When Si on Al's site next to Ti on Al's site in wurtzite AlN (P63mc) (charge -1, spin 3/2, about C1 symmetry, nucleus: Al with 4 N at 1.85 to 1.91 Å, 5.24 Å from the atom with the most spin) is calculated with r²SCAN on HSE06 geometries (remark: the isotropic part lacks core polarization), the isotropic ²⁷Al hyperfine coupling a is 18.9 MHz and the axial ²⁷Al hyperfine coupling b (A∥ = a + 2b) is 0.84 MHz.